Calculated properties

Q: What does r²SCAN give for NaLiZn2I6 [Cm]?
A: The avg. NN distance at the Zn site (4 neighbors) is 2.639 Å.

Q: What does PET-OMAD-S (machine-learned potential) give for cubic Sc$_{2}$RhZn [Fm$\bar{3}$m]?
A: The volume per atom is 16.9 Å^3/atom.

Task: estimate the rVV10 result for monoclinic AsSb$_{3}$Se$_{3}$Te$_{3}$ [Pm] (remark: without LO-TO splitting).
Answer: maximum zone-center phonon frequency (no LO-TO splitting) 186 cm^-1

Task: estimate the HSE result for Ga5PAsSb3 [Imm2] (on the lattice of Al5PAsSb3).
Answer: calculated energy band gap 0.82 eV